First-principles data

compound  symmetry  method  result
SrNiIrB2 (strontium nickel iridium boride)  No. 119  r2SCAN  elastic constant (C11) 240 GPa; elastic constant (C12) 74.8 GPa; elastic constant (C13) 51.2 GPa; elastic constant (C33) 136 GPa; elastic constant (C44) 51.9 GPa; elastic constant (C66) 132 GPa
BaAs2Se4  No. 9  r²SCAN+rVV10  elastic constant (C44) 12.3 GPa; elastic constant (C55) 10.5 GPa; elastic constant (C66) 8.5 GPa; elastic constant (C15) 1.4 GPa; elastic constant (C25) 1.7 GPa; elastic constant (C35) 2.1 GPa
Y3Ag2Zn9 intermetallic  No. 71  r2SCAN  elastic constant (C44) 43.5 GPa; elastic constant (C55) 32.4 GPa; elastic constant (C66) 46.8 GPa
La3Sc2S7  Cm  r2SCAN  elastic constant (C11) 104 GPa; elastic constant (C12) 49.9 GPa; elastic constant (C13) 66.3 GPa; elastic constant (C22) 141 GPa; elastic constant (C23) 47.1 GPa; elastic constant (C33) 132 GPa
C18H18Cu3N18Na2O6  No. 2  r²SCAN+rVV10  elastic constant (C44) 9.1 GPa; elastic constant (C55) 7.8 GPa; elastic constant (C66) 13.5 GPa; elastic constant (C14) 3.6 GPa; elastic constant (C15) 1.7 GPa; elastic constant (C16) -4.7 GPa
Pt2As2O7  No. 227  r2SCAN  elastic constant (C11) 343 GPa; elastic constant (C12) 141 GPa; elastic constant (C44) 101 GPa
LaSnTe3 (lanthanum tin telluride)  No. 12  r²SCAN+rVV10  elastic constant (C46) 0.2 GPa
Sc3AsSe  No. 11  r2SCAN  elastic constant (C46) -5.0 GPa
BaPr2NiO5  Immm  r²SCAN+U  elastic constant (C11) 249 GPa; elastic constant (C12) 59.0 GPa; elastic constant (C13) 96.7 GPa; elastic constant (C22) 230 GPa; elastic constant (C23) 67.1 GPa; elastic constant (C33) 229 GPa
CaMg3GeN4  No. 8  r2SCAN  elastic constant (C44) 53.6 GPa; elastic constant (C55) 93.8 GPa; elastic constant (C66) 67.8 GPa; elastic constant (C15) 1.6 GPa; elastic constant (C25) -12.7 GPa; elastic constant (C35) -19.5 GPa
Sr2Cu2HfSe5  C2/m  r2SCAN  elastic constant (C46) 6.3 GPa
Ca3Pt3Ge (calcium platinum germanide)  No. 12  r2SCAN  elastic constant (C46) 5.6 GPa
YIr6B5 (yttrium iridium boride)  No. 12  r2SCAN  elastic constant (C46) 15.7 GPa
CdZnO2 (cadmium zinc oxide)  No. 8  r2SCAN  elastic constant (C46) -1.8 GPa
SrFe2(SO3)4  No. 10  r²SCAN+U  elastic constant (C44) 29.9 GPa; elastic constant (C55) 36.0 GPa; elastic constant (C66) 27.8 GPa; elastic constant (C15) -17.8 GPa; elastic constant (C25) 0.8 GPa; elastic constant (C35) 13.4 GPa
BaNi2N4  Cmmm  r2SCAN  elastic constant (C44) 9.9 GPa; elastic constant (C55) 13.8 GPa; elastic constant (C66) 32.9 GPa